IrGe (P213); TM (remark: doubtful: the cell isn't fully relaxed); density of states within about 0.2 eV of the Fermi level 0.163 states/eV per atom
BaPdGe₃ (I4mm), 2 GPa; DFT-PBEsol; density of states within about 0.2 eV of the Fermi level 0.372 states/eV per atom
Ti₅Zn (P4/mmm); vdW-DF-cx; density of states within about 0.2 eV of the Fermi level 1.443 states/eV per atom
CoPtGe (F-43m), at the lattice parameters of RhPtGe; DFT (LDA); density of states within about 0.2 eV of the Fermi level 0.713 states/eV per atom; mean Fermi velocity 4.107 10⁵ m/s; largest spin moment on one atom 0.001 μB
Ta₂CoIr₃ (R-3m); DFT (LDA); density of states within about 0.2 eV of the Fermi level 1.296 states/eV per atom
Y2AgSn (Fm-3m); DFT (LDA); density of states within about 0.2 eV of the Fermi level 1.003 states/eV per atom; mean Fermi velocity 2.359 10⁵ m/s
YCuIn₅ (P4/mmm); HSEsol; density of states within about 0.2 eV of the Fermi level 0.307 states/eV per atom
ZrTiGeSi₃ (C2); r²SCAN-L; density of states within about 0.2 eV of the Fermi level 0.350 states/eV per atom
MoRu₃ (I4/mmm); SCAN+rVV10; density of states within about 0.2 eV of the Fermi level 0.822 states/eV per atom; mean Fermi velocity 5.257 10⁵ m/s
rock-salt ScN (Fm-3m); AM05; density of states within about 0.2 eV of the Fermi level 0.027 states/eV per atom
Mn₂FeAl (P4/mmm), at the lattice parameters of Mn₂FeGa; PBEsol+SOC; density of states within about 0.2 eV of the Fermi level 0.813 states/eV per atom; largest spin moment on one atom 1.885 μB; largest orbital moment on one atom, in size 0.038 μB
La2Pd2PAsO2 (P4mm); DFT-PBEsol; density of states within about 0.2 eV of the Fermi level 0.389 states/eV per atom; shear modulus (Hill average) 43.79 GPa; Young's modulus (Hill average) 114.1 GPa; elastic constant C11 187.6 GPa; elastic constant C12 60.16 GPa; elastic constant C13 72.41 GPa